First-principles data

## vacuum-separated Hf₀.₅Zr₀.₅O₂ (1̄01) slab containing 8 cation layers and constructed from the monoclinic structure (space group P21/c), alternating Hf/Zr planes, under -3% in-plane biaxial strain, no adsorbates
HSE06 on r2SCAN+rVV10 geometries results
remark: not checked against measurements; the k-mesh can miss a band edge
electron affinity from the bulk CBM, averaged over both surfaces: 2.24 eV

## vacuum-separated HfO₂ (011) slab containing 8 cation layers and constructed from the monoclinic structure (space group P21/c), -3% in-plane biaxial strain, unpassivated
HSE06 on r2SCAN+rVV10 geometries results
remark: not checked against measurements; the k-mesh can miss a band edge
electron affinity from the bulk CBM, averaged over both surfaces: 2.45 eV

## freestanding ZrO₂ membrane with (111) faces and 5 cation layers, derived from the polar oIII polymorph (Pca2_1), polar axis: c, biaxial strain: +3%, adsorbates per 49 Å² cell: 1 OH⁻ (positive face) + 1 H⁺ (negative face)
one-shot HSE06 on r2SCAN+rVV10 orbitals and geometries results
remark: not checked against measurements; sensitive to the arrangement of H; the k-mesh can miss a band edge
EA (bulk band edge, positive polar face): 2.22 eV
bulk-based EA of the negatively polarized surface: 1.42 eV